* MoO12W3 in I4mm: r2SCAN (remark: doubtful) electron effective mass m* 0.27 m₀